DFT results

When rhombohedral Li4CaCdGe2 [R-3m, rhombohedral] is calculated with SevenNet-0 (machine-learned potential) (remark: without LO-TO splitting), the highest Γ-point phonon frequency is 358 cm^-1. When RuCo [Pm-3m] is calculated with MACE-MPA-0 (machine-learned potential) (remark: without LO-TO splitting), the highest Γ-point phonon frequency is 178 cm^-1. We ran r²SCAN+rVV10 on orthorhombic PbSn3O8 [Cmmm, orthorhombic] (remark: without LO-TO splitting) and found that its highest Γ-point phonon frequency is 747 cm^-1. When orthorhombic GaSbSe3 [Pnma, orthorhombic] is calculated with PET-OMat-S+D3(BJ) (machine-learned potential) (remark: without LO-TO splitting), the highest Γ-point phonon frequency is 302 cm^-1.